DFT results

- Si: silicon with 1 Li and 1 H added, and 1 Si removed, in charge state −2, structure 8063da: PBEsol E − E_initial -0.55 eV
- HfO2: monoclinic HfO2 with 2 F and 1 Ti added, and 1 Hf and 1 O removed, structure aa2501: PBEsol E − E_initial -0.77 eV
- AlN: AlN with 1 C, 1 Si and 2 H added, and 1 Al and 1 N removed, structure 7d8719: PBEsol E − E_initial -0.51 eV
- WS2: monolayer WS2 with 1 O and 2 H added, and 2 W removed, structure 01cf6c: PBEsol E − E_initial -1.30 eV
- Ru: the Ru(0001) surface with 1 C, 1 Ru and 3 H added, structure 10b3a3: PBEsol E − E_initial -0.68 eV
- SiC: 4H-SiC with 2 N and 1 H added, and 3 C removed, in charge state +1, structure b4c2d2: PBEsol E − E_initial -0.33 eV
- GaN: GaN with 1 In, 2 N and 1 Si added, and 2 Ga removed, in charge state +1, structure 27d2c5: r2SCAN E − E_initial -2.61 eV
- SiO2: α-quartz with 2 N, 1 P and 1 H added, and 1 O and 1 Si removed, in charge state +1, structure 7c294f: r2SCAN E − E_initial -3.16 eV
- BN: monolayer hexagonal BN with 1 O added, and 2 B and 1 N removed, structure c94c93: PBEsol E − E_initial -1.74 eV
- InP: the InP(110) surface with 1 Cl, 1 S and 2 H added, structure 6c7964: PBEsol E − E_initial -0.79 eV
- Cu: the Cu(111) surface with 1 Cu, 2 O and 1 S added, structure 16718a: PBEsol E − E_initial -0.87 eV
- MoTe2: monolayer MoTe2 with 1 N, 1 O and 1 H added, and 1 Mo removed, structure 6501cf: PBEsol E − E_initial 0.71 eV
- GaAs: GaAs with 1 B and 2 H added, and 1 Ga removed, in charge state −2, structure 3e314a: r2SCAN E − E_initial -0.60 eV
- ZrO2: monoclinic ZrO2 with 3 O removed, in charge state +1, structure c5dd57: PBEsol E − E_initial -0.27 eV
- TiN: the TiN(001) surface with 2 O and 1 H added, and 1 N removed, structure 3f8654: PBEsol E − E_initial -0.26 eV
- Ge: the Ge(001) surface with 3 O and 2 H added, structure 20a9ef: PBEsol E − E_initial -0.34 eV